formula	symmetry	case	functional	work function [eV]
tetragonal Mg2Rh3In	P4/mmm, No. 123	(101) facet, film 11.9 angstroms in thickness	DFT (LDA)	4.12
monoclinic Hf2NbVN4	Cm, No. 8	(010) facet, film 7.8 angstroms in thickness	DFT-PBEsol	3.67
tetragonal ZrNbGa	I4/mmm, No. 139	(100) facet, film 9.6 angstroms in thickness	v2-sregTM	3.83
tetragonal Ti2PdNi2	P4/mbm, No. 127	(100) facet, film 13.5 angstroms in thickness	DFT-PBEsol	4.01
tetragonal CaCuPtGe2	I-4m2, No. 119	(100) facet, film 8.4 angstroms in thickness	HSE12+SOC	4.00
MnRh2Sb	I4/mmm	(100) surface, 4.1 Å film	DFT-HSE06	4.28
orthorhombic SrPtZn	Pnma, No. 62	(010) facet, film 8.9 angstroms in thickness	DFT-r2SCAN	3.08
tetragonal SrPdP	I4_1md, No. 109	(100) facet, film 8.4 angstroms in thickness	DFT-r2SCAN	3.18